First-principles data

TiSi₂ in Cmcm, randomly distributed O interstitials, 3.0 per 100 lattice sites, begun on the site that a later DFT search found by r2SCAN on PBEsol geometries -> ΔE per interstitial when the relaxation is started instead from the site chosen by a machine-learned potential 0.19 eV
CoSi₂ in Fm3̄m, randomly distributed C interstitials, 5.8 per 100 lattice sites, begun on the site that a DFT search chose by LDA on PBEsol geometries (remark: the interstitials may not be on their most stable site) -> ΔE per interstitial when the relaxation is started instead from the site chosen by a machine-learned potential 0.24 eV, per-interstitial energy change on starting instead near Co sites, with the Co atoms moved between the sites 0.19 eV
Al3Sc in Pm-3m, randomly placed interstitial H atoms, 5.8 per 100 lattice sites, begun on the site that a learned potential chose by LDA on PBEsol geometries (remark: the interstitials may not be on their most stable site) -> energy difference per interstitial, starting on the DFT-searched site instead of the original site -0.05 eV